Calculated properties

compound  symmetry  system  theory  remark  surface energy [J/m2]
CuLa3  P4/mmm  (110)-oriented surface, film 10.3 angstroms in thickness  HSE06  doubtful: it includes the strain energy of another functional's geometry  0.7
CuHf4Zn  P4/mmm  (110)-oriented surface, film 6.7 angstroms in thickness  MACE-MPA-0 (machine-learned potential)  -  1.7
ordered GeS0.4Se0.4Te0.2  Cm  (010)-oriented surface, film 5.9 angstroms in thickness  SG4  doubtful: it includes the strain energy of another functional's geometry  0.4
ordered ZrIn0.5Al0.5  I-4m2  (100)-oriented surface, film 6.2 angstroms in thickness  PET-OMat-S (machine-learned potential)  -  1.4
Mn2SiW  Fm-3m  (110)-oriented surface, film 8.1 angstroms in thickness  PBEsol  -  3.0
YCuOSe  P4/nmm  (100) surface, 5.8 Å film  SevenNet-0 (machine-learned potential)  -  0.8
Al6CoCu3  P3m1  (11-20)-oriented surface, film 6.1 angstroms in thickness  HSE06  doubtful: it includes the strain energy of another functional's geometry  1.4
Ir2PdSn4  R-3m  (10-11)-oriented surface, film 3.6 angstroms in thickness  vdW-DF  doubtful: it includes the strain energy of another functional's geometry  0.9
P4Pd2Sr  I4/mmm  (100)-oriented surface, film 10.3 angstroms in thickness  HISS  doubtful: it includes the strain energy of another functional's geometry  0.5
As2B2GaSb  Imm2  (100)-oriented surface, film 7.1 angstroms in thickness  LDA  doubtful: it includes the strain energy of another functional's geometry  0.9
AgCl3Mg  R-3  (11-20)-oriented surface, film 13.0 angstroms in thickness  PBEsol  -  0.2
AgCuNiSn  Ama2  (010)-oriented surface, film 8.9 angstroms in thickness  SG4  doubtful: it includes the strain energy of another functional's geometry  1.1
C4NZr5  Immm  (001)-oriented surface, film 16.4 angstroms in thickness  PBEsol  -  3.6
Ga2LaPdRh  P4/nmm  (100)-oriented surface, film 8.7 angstroms in thickness  PBEsol  -  1.4
RuIn3  P42/mnm  (100) surface, 7.0 Å film  vdW-DF2  doubtful: it includes the strain energy of another functional's geometry  0.9
AgRuScZr  P4mm  (110)-oriented surface, film 4.5 angstroms in thickness  PBEsol  -  1.5
AsCaLi  Pnma  (001)-oriented surface, film 15.7 angstroms in thickness  r2SCAN  -  0.9
Pd3RhSc4  P4/mmm  (110)-oriented surface, film 4.5 angstroms in thickness  HSE06  doubtful: it includes the strain energy of another functional's geometry  1.3
Au2BiInSn  C2/m  (001)-oriented surface, film 8.1 angstroms in thickness  PET-OMAD-S (machine-learned potential)  -  0.4
CrKO6Os  P312  (11-20)-oriented surface, film 7.6 angstroms in thickness  LDA  not the ground state; doubtful: it includes the strain energy of another functional's geometry  0.2
MgTi  P4/nmm  (101)-oriented surface, film 13.7 angstroms in thickness  PET-OMat-S (machine-learned potential)  -  1.2
ordered YCuGe0.5Sn0.5  P3m1  (11-20)-oriented surface, film 4.4 angstroms in thickness  BEEF-vdW  doubtful: it includes the strain energy of another functional's geometry  1.2
PS2Sc4Si  I-4m2  (100)-oriented surface, film 5.2 angstroms in thickness  r2SCAN+rVV10  doubtful: it includes the strain energy of another functional's geometry  1.0
CsF3Na2  Immm  (010)-oriented surface, film 4.6 angstroms in thickness  WC  doubtful: it includes the strain energy of another functional's geometry  0.2